First-principles data

Formula; Symmetry; Functional; Result
Pb2O3 (lead sesquioxide); Pnma; r2SCAN meta-GGA; "mean Bader basin volume (Pb) 17.1 Å³; mean Bader basin volume (O) 13.6 Å³"
Sr2Ir3ZnGa4; P-4m2; r2SCAN meta-GGA; "mean Bader basin volume (Sr) 17.5 Å³; mean Bader basin volume (Ir) 26.3 Å³; mean Bader basin volume (Zn) 16.2 Å³; mean Bader basin volume (Ga) 15.5 Å³"